Computed values

| Formula | Functional | Remark | Result |
|---|---|---|---|
| Ti0.59Ge0.32Al0.09O1.955 glass | r2SCAN with HSE06's shift | a learned potential made the glass | calculated Tauc gap 4.25 eV; refractive index at 633 nm 2.074 |
| Y0.68Ti0.18La0.14O1.59 glass | r2SCAN+rVV10 | a learned potential made the glass | density 5.136 g/cc; modulus of elasticity 105 GPa; average cation CN 6.16; avg. bond length 2.266 angstrom; formation energy E_f -3.74 eV atom⁻¹ |
| Al0.57Y0.33Ti0.1O1.55 glass | r2SCAN meta-GGA | a learned potential made the glass | zero-frequency dielectric constant 13.2 |
| yttrium hafnium aluminum oxynitride glass (Hf/(Y+Hf+Al) = 0.37, Al/(Y+Hf+Al) = 0.16, N/(N+O) = 0.35) | r2SCAN meta-GGA | a learned potential made the glass | zero-frequency dielectric constant 20.2 |
| As0.59Te0.078Se0.332 glass | a learned potential | - | density 4.490 g/cc; number density (ρ_N) 33.64 atoms/nm³; average coordination number Z 2.607 |
| Si0.62B0.22Zr0.16O1.89 glass | r2SCAN meta-GGA | a learned potential made the glass | zero-frequency dielectric constant 5.37 |
| In0.68Zn0.32O1.34 glass | r2SCAN+rVV10 | a learned potential made the glass | density 6.583 g/cc; modulus of elasticity 108 GPa; average cation CN 5.15; avg. bond length 2.115 angstrom; formation energy E_f -1.71 eV atom⁻¹ |
| aluminum hafnium zirconium oxynitride glass (Hf/(Al+Hf+Zr) = 0.29, Zr/(Al+Hf+Zr) = 0.28, N/(N+O) = 0.21) | r2SCAN+rVV10 | a learned potential made the glass | density 6.067 g/cc; modulus of elasticity 148 GPa; average cation CN 5.41; avg. bond length 2.026 angstrom; formation energy E_f -3.04 eV atom⁻¹ |
| B-H glass (27 at.% H, balance B, 2.115 g/cm3) | r2SCAN+rVV10 | a learned potential made the glass | modulus of elasticity 260 GPa; average atomic coordination 6.22; avg. bond length 1.771 angstrom; formation energy E_f 0.131 eV atom⁻¹; calculated pressure 13 GPa |
| In0.38Ga0.35Sn0.27O1.64 glass | r2SCAN meta-GGA | a learned potential made the glass | zero-frequency dielectric constant 14.2 |
| amorphous Ti67Ta22Ge11 oxide | r2SCAN+rVV10 | a learned potential made the glass | density 5.030 g/cc; modulus of elasticity 107 GPa; average cation CN 5.53; avg. bond length 1.932 angstrom; formation energy E_f -3.06 eV atom⁻¹ |
| 29.9In2O3–54.5SnO2–15.6SiO2 glass (mol%) | r2SCAN meta-GGA | a learned potential made the glass | zero-frequency dielectric constant 15.4 |